DFT results

crystal	space group	case	theory	work function [eV]
Ni20Ga3B6	Fm-3m	(100) surface, no spin	RPBE	4.53
Rh2CuZn3	Cmmm	(100) surface	r²SCAN+rVV10	4.68
CuSiPSe	R3m, No. 160	(112̄0) surface plane	RPBE	4.74
Pt₅Mg₃	Cmmm, No. 65	(111) surface plane	r2SCAN meta-GGA	4.22
Sn₄RhSr	Cmcm, No. 63	(010) surface plane	RPBE	3.96
CoMoB	Pnma, No. 62	(101) surface plane, no spin	r2SCAN meta-GGA	4.82
TiScO	P4/nmm, No. 129	(110) surface plane	r2SCAN meta-GGA	2.94
Hf6CN2	P-31m	(0001) surface	DFT (PBEsol)	4.66
Zr₃SiN	Cmcm, No. 63	(130) surface plane	r²SCAN+rVV10	3.84
CrB-type ScSi	Cmcm	(010) surface	r²SCAN+rVV10	2.66
Pd₄EuPr	F4̄3m, No. 216	(110) surface plane	r2SCAN meta-GGA	3.50
Sc₃Se₂S₂	C2/m, No. 12	(311̄) surface plane	DFT (PBEsol)	3.98
NiZr₂Sc	Cmcm, No. 63	(021) surface plane, no spin	r2SCAN meta-GGA	3.17
Zn₁₁La₃	Immm, No. 71	(123) surface plane	r²SCAN+rVV10	3.58
Zr₂Ge	I4/mcm, No. 140	(312) surface plane	r2SCAN meta-GGA	3.71
L21 AlMnCo₂	-	(331) surface plane	r2SCAN meta-GGA	4.44